Calculated properties

Ga<sub>2</sub>Si<sub>2</sub>O<sub>7</sub> [C2/c, monoclinic] by HSE06 → calculated minimum direct energy gap 6.06 eV
LiLa2OsO6 [P21/c] by HSE06 → calculated minimum direct energy gap 2.40 eV, calculated SOC-corrected band gap 2.28 eV